First-principles data

| formula | symmetry | theory | remark | formation energy referenced to the Fm-3m phases of MoO2 and WO2 [meV per atom] |
|---|---|---|---|---|
| ordered Mo0.25W0.75O2 | Pm-3m | PBEsol+SOC | doubtful: it includes the strain energy of another functional's geometry | 24.24 |